Simulation summary

β-Si3N4(0001) surface terminated with 6.0 NH2 and 6.0 NH per nm², gain peak (mostly the scissor of NH2 bonded to Si) in the infrared difference spectrum (after less before, reacting groups only, field normal to the surface, 20 cm-1 line width) of the step N-H* + Ru(EtCp)(dmpd) → N-Ru(EtCp)* + Hdmpd (dmpd = 2,4-dimethylpentadienyl), 1.5 nm² cell by r2SCAN+rVV10 (remark: such values missed their lab check in r2SCAN+rVV10; the product may have lower forms) → harmonic wavenumber 1507 cm-1
hydroxylated α-Al2O3(1-102), with 4.1 terminal OH and 4.1 bridging OH per nm², band of the bend of OH bonded to Al (4 modes per cell) at the reacting site before the step O-H* + HfCl4 → O-HfCl3* + HCl, 1.2 nm² cell by DFT-PBEsol (remark: such values missed their lab check in r2SCAN+rVV10) → harmonic wavenumber (intensity-weighted mean) 750 cm-1
α-cristobalite SiO2(101) with a single-silanol density of 4.9 nm⁻², band of the O-C stretch of CH3 bonded to O (mixed with the Si-O stretch of O bonded to C and Si; 3 modes per cell) at the reacting site after the step O-H* + Si(nPr)(OMe)3 → O-Si(OMe)3* + C3H8, 1.6 nm² cell by DFT-PBEsol (remark: such values missed their lab check in r2SCAN+rVV10; the product may have lower forms) → harmonic wavenumber (intensity-weighted mean) 1087 cm-1
hydroxylated m-HfO2(-111) (2.3 terminal OH and 2.3 μ-OH per nm²), gain peak (mostly the O-H stretch of hydrogen-bonded OH bonded to two Hf; the higher in wavenumber of 2 such) in the infrared difference spectrum (after less before, reacting groups only, field normal to the surface, 20 cm-1 line width) of the step O-H* + Si2Cl6 → O-Si(SiCl3)Cl2* + HCl (SiCl3 = trichlorosilyl), 1.3 nm² cell by r2SCAN+rVV10 (remark: such values missed their lab check in r2SCAN+rVV10; the product may have lower forms) → harmonic wavenumber 3480 cm-1
Si(001)-2×1 with all other surface sites capped by H, band of the antisymmetric deformation of SiH3 bonded to C (2 modes per cell) at the reacting site after the step Si2H6(g) → SiH3* + SiH3* (at the two atoms of one dimer (bare Si and bare C)), 2.4 nm² cell by DFT-PBEsol (remark: the product may have lower forms) → harmonic wavenumber (intensity-weighted mean) 889 cm-1
bare Ru(0001) surface, band of the W-F stretch of F bonded to Ru and W (mixed with the skeletal bend at W bonded to five F and three Ru; the lower in wavenumber of 2 such; one mode per cell) at the reacting site before the step WF5* → WF4* + F* (earlier: WF6 dissociates at its bond to F), 1.0 nm² cell by r2SCAN+rVV10 (remark: such values missed their lab check in r2SCAN+rVV10) → harmonic wavenumber 372 cm-1
2H-WSe2 (space group #194), O_{Se}-O_{Se} complex, 2H polytype, at the measured lattice, charge 0, D3h symmetry, local vibrational mode: the 2nd highest of 4, shared by the defect's O and O by RPBE → harmonic wavenumber 480 cm-1
OH-terminated 4H-SiC(0001) (one OH per surface Si atom), band of the bend of OH bonded to Si (7 modes per cell) at the reacting site before the step O-H* + Hf(NMe2)4 → O-Hf(NMe2)3* + HNMe2, 1.0 nm² cell by DFT-PBEsol (remark: an idealized termination) → harmonic wavenumber (intensity-weighted mean) 1032 cm-1